Calculations on MoOF4 adsorbed on β-Si3N4(0001) with 6.0 OH and 6.0 NH per nm² (1.50 nm² cell) with transition-state theory on HSE06-D3(BJ)//r²SCAN+rVV10 (remark: not checked against measurements; includes a surface proton's move; the slab has a lower form) yield an activation energy for molecular desorption from the Arrhenius equation at 250 °C of 1.05 eV, a lg(k_des/s⁻¹), molecular desorption, T = 150 °C of 4.7, a lg(k_des/s⁻¹), molecular desorption, T = 250 °C of 7.1, a lg(k_des/s⁻¹), molecular desorption, T = 350 °C of 8.7 and a lg(k_des/s⁻¹), molecular desorption, T = 450 °C of 9.8.
With transition-state theory on optB88-vdW//r²SCAN+rVV10, we obtain for Mo(CO)6 adsorbed on a full inhibitor layer of CF3COOH (bound by CF3COOH + OH* → C2O2F3* + H2O; 3.6 per nm²), less one molecule per cell, on a-Al2O3 with an OH site density of 7.2 sites/nm² (cell footprint 1.11 nm²) (remark: not checked against measurements; one patch of a glass that a learned potential made; the slab has a lower form; with estimated vibrations) an activation energy for molecular desorption from the Arrhenius equation at 250 °C of 1.11 eV, a lg(k_des/s⁻¹), molecular desorption, T = 150 °C of 3.4, a lg(k_des/s⁻¹), molecular desorption, T = 250 °C of 6.0 and a lg(k_des/s⁻¹), molecular desorption, T = 350 °C of 7.7.
Calculations on bis(ethylcyclopentadienyl)ruthenium adsorbed on a full inhibitor layer of butylphosphonic acid (bound by BuPO3H2 + OH* → PC4H10O3* + H2O; 4.7 per nm²) on amorphous Ta2O5 with 4.7 OH per nm² (1.27 nm² cell) with transition-state theory on HSE06-D3(BJ)//r²SCAN+rVV10 (remark: not checked against measurements; one patch of a glass that a learned potential made; the slab has a lower form; with estimated vibrations) yield an activation energy for molecular desorption from the Arrhenius equation at 250 °C of 0.57 eV, a lg(k_des/s⁻¹), molecular desorption, T = 150 °C of 11.4 and a lg(k_des/s⁻¹), molecular desorption, T = 250 °C of 12.7.
With transition-state theory on r²SCAN+rVV10, we obtain for (cyclopentadienyl)tris(dimethylamido)hafnium adsorbed on a full inhibitor layer of trichloro(propyl)silane (bound by Si(nPr)Cl3 → SiC3H7Cl* + 2 Cl*; 1.3 per nm²), less one molecule per cell, on bare Ru(0001) (1.57 nm² cell) (remark: not checked against measurements; the inhibitors move aside, over an unknown barrier; with estimated vibrations) an activation energy for molecular desorption from the Arrhenius equation at 250 °C of 3.85 eV, a base-10 logarithm of the Arrhenius A factor for non-dissociative desorption in s⁻¹ at 250 °C of 23.9, a lg(k_des/s⁻¹), molecular desorption, T = 150 °C of -22.0, a lg(k_des/s⁻¹), molecular desorption, T = 250 °C of -13.2 and a lg(k_des/s⁻¹), molecular desorption, T = 350 °C of -7.3.
Calculations on HfCl4 adsorbed on a full inhibitor layer of trimethylamine (bound by NMe3 → C3H8N* + ½ H2; 3.4 per nm²), less one molecule per cell, on bare W(110) surface (cell footprint 1.48 nm²) with transition-state theory on optB88-vdW//r²SCAN+rVV10 (remark: not checked against measurements; with estimated vibrations) yield an activation energy for molecular desorption from the Arrhenius equation at 250 °C of 0.55 eV, a lg(k_des/s⁻¹), molecular desorption, T = 150 °C of 9.9, a lg(k_des/s⁻¹), molecular desorption, T = 250 °C of 11.2 and a lg(k_des/s⁻¹), molecular desorption, T = 350 °C of 12.0.
With transition-state theory on optB88-vdW//r²SCAN+rVV10, we obtain for dimethylbis(methylcyclopentadienyl)hafnium adsorbed on a full inhibitor layer of acetic acid (bound by AcOH + OH* → C2H3O2* + H2O; 3.4 per nm²), less one molecule per cell, on amorphous SiO2 with 4.1 OH per nm² (1.45 nm² cell) (remark: not checked against measurements; one patch of a glass that a learned potential made; the slab has a lower form; with estimated vibrations) an activation energy for molecular desorption from the Arrhenius equation at 250 °C of 0.91 eV, a lg(k_des/s⁻¹), molecular desorption, T = 150 °C of 7.5, a lg(k_des/s⁻¹), molecular desorption, T = 250 °C of 9.6 and a lg(k_des/s⁻¹), molecular desorption, T = 350 °C of 11.0.
Calculations on (dimethylamino)trimethylsilane adsorbed on amorphous TiO2 with 4.1 OH per nm² (1.46 nm² cell) with transition-state theory on HSE06-D3(BJ)//r²SCAN+rVV10 (remark: not checked against measurements; one patch of a glass that a learned potential made) yield an activation energy for molecular desorption from the Arrhenius equation at 250 °C of 1.14 eV, a lg(k_des/s⁻¹), molecular desorption, T = 150 °C of 5.5, a lg(k_des/s⁻¹), molecular desorption, T = 250 °C of 8.2, a lg(k_des/s⁻¹), molecular desorption, T = 350 °C of 9.9 and a lg(k_des/s⁻¹), molecular desorption, T = 450 °C of 11.1.
Calculations on tetrakis(tert-butoxo)hafnium adsorbed on a full inhibitor layer of bis(dimethylamino)dimethylsilane (bound by SiMe2(NMe2)2 + H* → SiC4H12N* + C2H7N; 1.7 per nm²), less one molecule per cell, on a-HfO2 with an OH site density of 6.7 sites/nm² (cell footprint 1.19 nm²) with transition-state theory on r²SCAN+rVV10 (remark: not checked against measurements; crowded by its periodic images; one patch of a glass that a learned potential made; with estimated vibrations) yield an activation energy for molecular desorption from the Arrhenius equation at 250 °C of 1.32 eV, a base-10 logarithm of the Arrhenius A factor for non-dissociative desorption in s⁻¹ at 250 °C of 20.8, a lg(k_des/s⁻¹), molecular desorption, T = 150 °C of 5.1, a lg(k_des/s⁻¹), molecular desorption, T = 250 °C of 8.2 and a lg(k_des/s⁻¹), molecular desorption, T = 350 °C of 10.2.
Calculations on tetrakis(dimethylamido)molybdenum adsorbed on a full inhibitor layer of (dimethylamino)trimethylsilane (bound by SiMe3(NMe2) → SiC5H14N* + ½ H2; 2.0 per nm²), less one molecule per cell, on bare Mo(110) surface (cell footprint 1.54 nm²) with transition-state theory on rev-vdW-DF2//r²SCAN+rVV10 (remark: not checked against measurements; with estimated vibrations) yield an activation energy for molecular desorption from the Arrhenius equation at 250 °C of 2.72 eV, a lg(k_des/s⁻¹), molecular desorption, T = 150 °C of -10.1, a lg(k_des/s⁻¹), molecular desorption, T = 250 °C of -3.9 and a lg(k_des/s⁻¹), molecular desorption, T = 350 °C of 0.3.
Calculations on MoO2Cl2 adsorbed on a full inhibitor layer of ethanol (bound by EtOH → C2H5O* + ½ H2; 6.7 per nm²) on bare TiN(100) (1.78 nm² cell) with transition-state theory on r²SCAN+rVV10 (remark: not checked against measurements; its electronic state is in doubt; the adsorbed precursor is ionized, so this holds only at about one per cell; with estimated vibrations) yield an activation energy for molecular desorption from the Arrhenius equation at 400 °C of 0.52 eV, a base-10 logarithm of the Arrhenius A factor for non-dissociative desorption in s⁻¹ at 400 °C of 16.4, a lg(k_des/s⁻¹), molecular desorption, T = 250 °C of 11.3, a lg(k_des/s⁻¹), molecular desorption, T = 400 °C of 12.5 and a lg(k_des/s⁻¹), molecular desorption, T = 550 °C of 13.2.
Calculations on H2O adsorbed on a full inhibitor layer of 3-hexyne (bound by hexyne + H* → C6H11*; 2.8 per nm²) on native copper oxide modeled as Cu2O(100) with 5.6 bridging OH nm⁻² (cell footprint 1.43 nm²) with transition-state theory on r²SCAN+rVV10 (remark: this method missed its lab check on layers' densities and losses) yield an activation energy for molecular desorption from the Arrhenius equation at 250 °C of 0.48 eV, a base-10 logarithm of the Arrhenius A factor for non-dissociative desorption in s⁻¹ at 250 °C of 16.0, a lg(k_des/s⁻¹), molecular desorption, T = 150 °C of 10.3, a lg(k_des/s⁻¹), molecular desorption, T = 250 °C of 11.4, a lg(k_des/s⁻¹), molecular desorption, T = 350 °C of 12.1 and a lg(k_des/s⁻¹), molecular desorption, T = 450 °C of 12.6.
Calculations on TaCl5 adsorbed on bare Cu(111) surface (cell footprint 0.88 nm²) with transition-state theory on r²SCAN+rVV10 yield an activation energy for molecular desorption from the Arrhenius equation at 250 °C of 1.50 eV, a base-10 logarithm of the Arrhenius A factor for non-dissociative desorption in s⁻¹ at 250 °C of 16.6, a lg(k_des/s⁻¹), molecular desorption, T = 150 °C of -1.3, a lg(k_des/s⁻¹), molecular desorption, T = 250 °C of 2.1, a lg(k_des/s⁻¹), molecular desorption, T = 350 °C of 4.4 and a lg(k_des/s⁻¹), molecular desorption, T = 450 °C of 6.1.
With transition-state theory on r²SCAN+rVV10, we obtain for SnCl4 adsorbed on buckled-dimer p(2×2) phase of the clean (100) face of silicon (cell footprint 1.18 nm²) (remark: a lower, reacted state exists) an activation energy for molecular desorption from the Arrhenius equation at 250 °C of 0.37 eV, a base-10 logarithm of the Arrhenius A factor for non-dissociative desorption in s⁻¹ at 250 °C of 15.6, a lg(k_des/s⁻¹), molecular desorption, T = 150 °C of 11.2, a lg(k_des/s⁻¹), molecular desorption, T = 250 °C of 12.1, a lg(k_des/s⁻¹), molecular desorption, T = 350 °C of 12.6 and a lg(k_des/s⁻¹), molecular desorption, T = 450 °C of 13.0.
With transition-state theory on ωB97M-V//r²SCAN+rVV10, we obtain for HfCl4 adsorbed on a full inhibitor layer of (dimethylamino)trimethylsilane (bound by SiMe3(NMe2) + H* → SiC3H9* + C2H7N; 2.5 per nm²), less one molecule per cell, on amorphous Si2N2O with 1.7 NH2, 3.4 OH and 3.4 NH per nm² (1.18 nm² cell) (remark: not checked against measurements; one patch of a glass that a learned potential made; the slab has a lower form; with estimated vibrations) an activation energy for molecular desorption from the Arrhenius equation at 250 °C of 1.23 eV, a lg(k_des/s⁻¹), molecular desorption, T = 150 °C of 3.8, a lg(k_des/s⁻¹), molecular desorption, T = 250 °C of 6.6 and a lg(k_des/s⁻¹), molecular desorption, T = 350 °C of 8.5.